ordered Ge$_{0.5}$Si$_{2.5}$N$_4$ [#6], +1% (001) biaxial strain
functional: GFN1-xTB (tight binding)
computed energy band gap: 3.8 eV

ordered MgSn$_{0.5}$Si$_{0.5}$As$_2$ [#5]
functional: MACE-MPA-0 (machine-learned potential)
E$_f$: -0.3 eV per atom

BaSrFeBiO$_6$ [#216], +3.6% (001) biaxial strain
functional: PBEsol
remark: not the ground state; doubtful
average DOS within approximately ±0.2 eV of the Fermi level: 0.081 states/eV per atom
spin polarization near the Fermi level: -38.56 %
strain energy: 27.62 meV/atom

GeSe, isolated sheet
functional: HSEsol
computed E$_g$^dir: 1.243 eV

SnCdS$_2$ [#123]
functional: PBEsol
average DOS within approximately ±0.2 eV of the Fermi level: 0.186 states/eV per atom

ordered ZnSe$_{0.5}$Te$_{0.5}$ [#156]
functional: PET-MAD-S 1.6 (machine-learned potential)
remark: without LO-TO splitting
highest-frequency Γ mode without LO–TO splitting: 207 1/cm

chalcopyrite ZnSiAs$_2$
functional: WC
computed E$_g$^dir: 1.062 eV
experimental value: smallest direct gap 2.12 eV (300 K, reflectance spectra)

ZnSnPAs [#25], [010] axis strained uniaxially by +0.5%
functional: PET-OMat-S (machine-learned potential)
frequency of the lowest Γ-point optical mode (negative values denote imaginary frequencies): 67.91 1/cm

K2PdBr4 [P4/mmm]
functional: PBEsol
cell length a: 7.342 Å
c lattice constant: 4.298 Å
volumetric mass density: 3.614 g/cm3
mean nearest-neighbour distance: 2.702 Å
experimental value: a = 7.403, c = 4.293 Å, density 3.559 g/cm³

ordered MgS$_{0.5}$Se$_{0.5}$ [#156]
functional: revPBE+D3(BJ)
computed energy band gap: 3.2 eV

Sc$_2$Cr$_4$O$_9$ [#55]
functional: PBE+U
highest spin magnetic moment among all atomic sites: 2.940 μ_B

CoPtCu [#156], -1.6% (0001) biaxial strain
functional: PBEsol
net magnetization: 0.6 Bohr magnetons per atom

ordered Zn$_{0.25}$Cd$_{0.75}$S [#215], ordered variant in P-43m
functional: PET-MAD-S 1.6 (machine-learned potential)
volume per atom: 24 Å3/atom

CuCl$_2$, isolated sheet, in-plane uniaxial ε = +1.5%, ⊥ shortest lattice translation
functional: PBEsol+U
remark: doubtful: it relaxed to a cell whose proportions differ from the given one's by over 8%
highest spin magnetic moment among all atomic sites: 0.557 μ_B
strain energy: 0.223 meV/atom
uniaxial stress as force per unit width (positive for tension): 0.179 N/m

BaCeO2F2 [R3m], -0.5% biaxial strain in the (10-10) plane
functional: PET-OMat-S (machine-learned potential)
volume per atom: 17 Å3/atom

FeCoPdRh [#47], in the unit cell of FeCoPdNi
functional: PBEsol
net magnetization: 1.3 Bohr magnetons per atom

ordered LiTa$_{0.5}$Nb$_{0.5}$O$_3$ [#146], under 6 GPa pressure
functional: PBE0
computed E$_g$^dir: 5.873 eV

In$_3$BAs$_4$ [#6]
functional: PET-OMat-S (machine-learned potential)
E$_f$: 0.0 eV per atom

TiMoN$_2$ [#187]
functional: LDA
computed energy band gap: 0.0 eV

ordered GaP$_{0.5}$Sb$_{0.5}$ [#115]
functional: PET-OMat-S (machine-learned potential)
volume per atom: 25 Å3/atom

ordered Sc$_{0.5}$Ga$_{0.5}$N [#156], +3% biaxial strain in (11-20), no Poisson relaxation
functional: GLLB-SC
computed energy band gap: 3.0 eV

hexagonal close-packed K
functional: PBE
average DOS within approximately ±0.2 eV of the Fermi level: 0.655 states/eV per atom
average v$_F$: 8.394 10⁵ m/s
ΔE vs. BCC: 23.08 meV/atom

ordered Hf$_{0.75}$Zr$_{0.25}$O$_2$ [#38], +1.6% uniaxial deformation along [100], cell otherwise fixed
functional: optB88-vdW
computed E$_g$^dir: 4.386 eV

Cs$_3$NbAl$_2$B$_3$ [#189], in the unit cell of Cs$_3$NbAl$_2$C$_3$
functional: optB88-vdW
computed energy band gap: 0.0 eV

ordered Mg$_{0.75}$Cd$_{0.25}$O [#221]
functional: PBEsol
frequency of the lowest Γ-point optical mode (negative values denote imaginary frequencies): 140.8 1/cm
average ε$_∞$: 3.954
isotropically averaged refractive index n(λ → ∞): 1.988
refractive index difference n$_e$ − n$_o$: 0.000

ordered Zr$_{0.25}$Ti$_{0.75}$O$_2$ [#8], -3% biaxial strain in (100), no Poisson relaxation
functional: revPBE
computed E$_g$^dir: 3.028 eV

ZnSiN$_2$ [#187], under 3 GPa pressure
functional: PBE+D4
volume per atom: 11 Å3/atom

ordered SrZr$_{0.5}$Ti$_{0.5}$O$_3$ [#123]
functional: PBE
remark: doubtful: it includes the strain energy of another functional's geometry
E$_f$: -3.4 eV per atom

AsGaSe$_2$Te [#160], in the unit cell of SbGaSe$_2$Te
functional: PBE+D3(BJ)
computed E$_g$^dir: 0.368 eV

LaTe$_2$ [#129]
functional: r2SCAN+D3(BJ)
cell length a: 4.546 Å
c lattice constant: 9.211 Å
volumetric mass density: 6.875 g/cm3
mean nearest-neighbour distance: 3.283 Å
shortest distance between lanthanum and a neighbouring atom: 3.317 Å
experimental value: a = 4.53, c = 9.12 Å (Fe2As structure), density 6.82 g/cm³ (Fe2As structure)

Mg$_6$SeTe$_5$ [#156]
functional: HSEsol
computed E$_g$^dir: 2.719 eV

NaLaZr$_2$O$_6$ [#51], +3.6% biaxial strain in (010), no Poisson relaxation
functional: rev-vdW-DF2
computed E$_g$^dir: 3.438 eV